Simulation summary

In0.5625Ga0.4375As/In0.875Al0.125P interface on a (001) InP substrate; HSE06 + spin-orbit coupling; electron barrier from the first layer into the second 0.493 eV; hole barrier from the first layer into the second 0.480 eV; calculated first layer's gap 0.601 eV; calculated second layer's gap 1.57 eV
Ge/In0.1875Al0.8125As interface on a (110) GaAs substrate; HSE06 + spin-orbit coupling (remark: this method failed a lab check: barrier for electrons); electron barrier from the first layer into the second 0.0894 eV